Calculated properties

Substitutional Hg on the Zr site (HgZr) in baddeleyite (ZrO₂) (net spin 0 μB at charge +2 and 1 μB at charge +1) was studied in r2SCAN (remark: such energies were too low in their lab check), where its E_em^vert (e⁻ capture, initial q = +2) equals 3.13 eV.
As on N's site in beta-Si3N4 (P63/m) (on the N site with 3 Si neighbours at a mean 1.73 Å, net spin 1 μB at charge +1 and 0 μB at charge 0, in a metastable form at charge 0) was studied in HSE06 (remark: one charge is never the lowest (negative U); such energies were too low in their lab check), where its E_em^vert (e⁻ capture, initial q = +1) equals 2.62 eV, its Franck-Condon photoionization energy for electron release from charge 0 equals 4.18 eV, its vertical optical emission energy, defect to valence band, charge 0 before capture equals 1.59 eV and its vertical absorption energy for exciting a valence band electron to the defect at charge +1 equals 3.14 eV.
Substitutional Co on the Ga site (CoGa) in wurtzite GaN (net spin 4 μB at charge 0 and 3 μB at charge -1) was studied in HSE06 (remark: such energies were too low in their lab check), where its E_em^vert (e⁻ capture, initial q = 0) equals 1.24 eV, its Franck-Condon photoionization energy for electron release from charge -1 equals 2.25 eV, its vertical optical emission energy, defect to valence band, charge -1 before capture equals 0.96 eV and its vertical absorption energy for exciting a valence band electron to the defect at charge 0 equals 1.98 eV.
Co on Hf's site in HfZrO4 (Pc) (net spin 2 μB at charge +1 and 3 μB at charge 0, in a metastable form at charge 0) was studied in HISS (remark: the same atoms are lower as another defect; a lower electronic state was found; such values missed their lab check), where its E_em^vert (e⁻ capture, initial q = +1) equals 3.83 eV and its Franck-Condon photoionization energy for electron release from charge 0 equals 6.39 eV.
Within HISS, Os on Si's site in 4H-SiC (P63mc) (on the hexagonal site of Si, net spin 0 μB at charge 0 and 1 μB at charge -1) (remark: such values missed their lab check) is found to have an E_em^vert (e⁻ capture, initial q = 0) of 0.24 eV, a Franck-Condon photoionization energy for electron release from charge -1 of 0.84 eV, a vertical optical emission energy, defect to valence band, charge -1 before capture of 2.84 eV and a vertical absorption energy for exciting a valence band electron to the defect at charge 0 of 3.44 eV.
Within HISS, substitutional Os on the Hf site (OsHf) in monoclinic HfO₂ (P2₁/c) (net spin 3 μB at charge +1 and 2 μB at charge 0) (remark: the host also self-traps holes; such values missed their lab check) is found to have a vertical optical emission energy, defect to valence band, charge 0 before capture of 2.15 eV and a vertical absorption energy for exciting a valence band electron to the defect at charge +1 of 3.98 eV.
Vanadium in an interstitial position in c-Si (net spin 4 μB at charge +1 and 5 μB at charge 0) was studied in r2SCAN (remark: the spin is unsure; this level is far from its measurements; such energies were too low in their lab check), where its E_em^vert (e⁻ capture, initial q = +1) equals 0.19 eV, its Franck-Condon photoionization energy for electron release from charge 0 equals 0.23 eV, its vertical optical emission energy, defect to valence band, charge 0 before capture equals 0.54 eV and its vertical absorption energy for exciting a valence band electron to the defect at charge +1 equals 0.59 eV.
Within HISS, Fe in an interstitial position (Feᵢ) in α-quartz SiO₂ (P3₂21) (net spin 4 μB at charge 0 and 3 μB at charge -1) (remark: such values missed their lab check) is found to have an E_em^vert (e⁻ capture, initial q = 0) of 0.36 eV, a Franck-Condon photoionization energy for electron release from charge -1 of 2.90 eV, a vertical optical emission energy, defect to valence band, charge -1 before capture of 6.07 eV and a vertical absorption energy for exciting a valence band electron to the defect at charge 0 of 8.62 eV.